formula & symmetry & functional & remark & energy of formation [eV per atom] \\
\hline
Sc5Pt4Ga & P4/mmm & r2SCAN+rVV10 & doubtful: it includes the strain energy of another functional's geometry & -1.19 \\
Pd$_{5}$Mn & Cmmm, no. 65 & mBEEF & doubtful: it includes the strain energy of another functional's geometry & -0.29 \\
Sn$_{5}$Co$_{4}$Fe & P4/mmm, no. 123 & DFT-r2SCAN & doubtful: it includes the strain energy of another functional's geometry & 0.31 \\
SnPb$_{2}$S$_{2}$Te & P3m1, no. 156 & SCAN & doubtful: it includes the strain energy of another functional's geometry & -0.43 \\
CoSrBa$_{2}$Se$_{6}$ & Fm$\bar{3}$m, no. 225 & DFT-r2SCAN & - & -1.20 \\
Rh3Tl4 & R-3m & DFT (LDA) & - & 0.04 \\
In$_{2}$Ge & Fm$\bar{3}$m, no. 225 & PET-OMat-S (machine-learned potential) & - & 0.06 \\
RhSc$_{2}$Mg & P4/mmm, no. 123 & mBEEF & - & -0.58 \\